CuAg14Sn [Pmmm] was studied in DFT-r2SCAN, where its ρ equals 10.10 g/cm3, its energy relative to the most stable decomposition products equals 40 meV/atom, its energy of cohesion equals 2.91 eV per atom and its DOS(E_F) equals 0.28 per eV per atom.
Mg9HgAl4Se16 [C2] was studied in DFT-r2SCAN, where its ρ equals 3.82 g/cm3, its energy relative to the most stable decomposition products equals 17 meV/atom and its energy of cohesion equals 3.59 eV per atom.
Within DFT-r2SCAN, Cr2Ta2S7 [P3] is found to have a ρ of 5.48 g/cm3, an energy relative to the most stable decomposition products of 80 meV/atom, an energy of cohesion of 5.02 eV per atom and a DOS(E_F) of 0.18 per eV per atom.
Ca15BeZrO3(SeO3)15 [P1] was studied in r2SCANh, where its ρ equals 3.97 g/cm3.
Within DFT-r2SCAN, Ta6NiPd [Pm-3] is found to have a ρ of 15.50 g/cm3, an energy relative to the most stable decomposition products of 81 meV/atom, an energy of cohesion of 7.18 eV per atom and a DOS(E_F) of 0.79 per eV per atom.
Within DFT-r2SCAN, BaPdO2 [Pnma] is found to have a ρ of 6.09 g/cm3, an energy relative to the most stable decomposition products of -15 meV/atom and an energy of cohesion of 4.78 eV per atom.
Within DFT-r2SCAN, Ca3Zn2Ge3 [Cmcm] is found to have a ρ of 4.53 g/cm3, an energy relative to the most stable decomposition products of 49 meV/atom, an energy of cohesion of 3.21 eV per atom and a DOS(E_F) of 0.08 per eV per atom.
Within DFT-r2SCAN, ordered Nd2Te0.5Se2.5 [I-4] is found to have a ρ of 6.59 g/cm3 and an energy relative to the most stable decomposition products of 26 meV/atom.